tetragonal Ga2Ni4Sr (space group I4/mcm), (101) surface plane, 7.9 Å thin film | PBEsol+DMFT | maximum long-time d-shell magnetic moment in the paramagnetic phase: 0.204 μB | max. d-shell μ_inst: 0.982 μB | quasiparticle mass enhancement: 1.456
trigonal MoSi7C8 (space group P3m1) | PBEsol+DMFT | maximum long-time d-shell magnetic moment in the paramagnetic phase: 0.123 μB | max. d-shell μ_inst: 1.742 μB
cubic GaCo6MgC2 (space group Fm-3m), Co_Mg (q = 0), simulation box of 40 atoms | PBEsol+DMFT | maximum long-time d-shell magnetic moment in the paramagnetic phase: 1.737 μB | max. d-shell μ_inst: 1.963 μB
In2Ti3, (10-11)-cut slab, roughly 8 Å in thickness, a {411} face of the cubic parent, outermost indium substituted with cadmium | PBEsol+DMFT | maximum long-time d-shell magnetic moment in the paramagnetic phase: 0.768 μB | max. d-shell μ_inst: 1.849 μB | quasiparticle mass enhancement: 1.521
cubic CrLaF6 (space group Fm-3m) | PBEsol+DMFT | maximum long-time d-shell magnetic moment in the paramagnetic phase: 2.928 μB | max. d-shell μ_inst: 3.013 μB
monoclinic PdPt5 (space group P2/m) | PBEsol+DMFT | maximum long-time d-shell magnetic moment in the paramagnetic phase: 0.068 μB | max. d-shell μ_inst: 0.785 μB | quasiparticle mass enhancement: 1.020
triclinic NbTa3Ti4C8 (space group P-1) | PBEsol+DMFT | maximum long-time d-shell magnetic moment in the paramagnetic phase: 0.054 μB | max. d-shell μ_inst: 1.645 μB
vanadium aluminum carbide MAX phase (space group P63/mmc) | PBEsol+DMFT | maximum long-time d-shell magnetic moment in the paramagnetic phase: 0.147 μB | max. d-shell μ_inst: 1.790 μB
hexagonal InNi6Sb (space group P-6m2), In_Ni (q = 0) (site 1 of 2), simulation box of 24 atoms | PBEsol+DMFT | maximum long-time d-shell magnetic moment in the paramagnetic phase: 0.104 μB | max. d-shell μ_inst: 0.984 μB
cubic In2Au (space group Fm-3m), Ti_In, doped with 25% titanium | PBEsol+DMFT | maximum long-time d-shell magnetic moment in the paramagnetic phase: 0.367 μB | max. d-shell μ_inst: 1.701 μB
cubic rubidium manganese trichloride (space group Pm-3m) | PBEsol+DMFT | maximum long-time d-shell magnetic moment in the paramagnetic phase: 4.832 μB | max. d-shell μ_inst: 4.849 μB
Zn2CrAl3O8 (space group R-3m), Pb substituting for Cr, 1 in 4 | PBEsol+DMFT | maximum long-time d-shell magnetic moment in the paramagnetic phase: 2.946 μB | max. d-shell μ_inst: 3.082 μB
monoclinic CuRuSrO5 (space group C2/c), V_Cu (q = 0), simulation box of 32 atoms | PBEsol+DMFT | maximum long-time d-shell magnetic moment in the paramagnetic phase: 0.515 μB | max. d-shell μ_inst: 1.772 μB
monoclinic Ga7Fe5Zr (space group C2), V_Ga (q = 0) (next to 6 Fe, 7 Ga and 1 Zr), simulation box of 26 atoms | PBEsol+DMFT | maximum long-time d-shell magnetic moment in the paramagnetic phase: 1.694 μB | max. d-shell μ_inst: 2.279 μB
tetragonal GaPtIrMn (space group I-4m2), Al_Ga, site fraction 1/8 | PBEsol+DMFT | maximum long-time d-shell magnetic moment in the paramagnetic phase: 3.776 μB | max. d-shell μ_inst: 3.906 μB
V2Sn3Se10 (space group C2/m) | PBEsol+DMFT | maximum long-time d-shell magnetic moment in the paramagnetic phase: 1.121 μB | max. d-shell μ_inst: 2.029 μB | quasiparticle mass enhancement: 1.982